First-principles data

Compound & Space group & Functional & Absorption of a small sphere in water (400 to 700 nm) [μm²/μm³] & Absorption of a small sphere in water (700 to 1350 nm) [μm²/μm³] \\
\hline
HfFe4In & F-43m & r²SCAN & 15 & 5.3 \\
orthorhombic Nb4Mn3Ru & Pmmm & r²SCAN & 7.2 & 2.9 \\
orthorhombic zirconium digermanide & Fddd & r²SCAN & 11 & 4.9 \\
AlTi3N2 MAX phase & - & r²SCAN & 17 & 3.5 \\